First-principles data

When an ordered monolayer of the carboxylic acid C12H24O3 (R-COOH → RCOO* + ½ H2, R = 11-hydroxyundecyl) on (111) face of bare iridium (molecules packed at 5.24 per nm², 1 to a cell) is calculated with r2SCAN+rVV10 on rev-vdW-DF2 geometries (remark: not checked against measurements), the work function of the bare surface is 5.64 eV.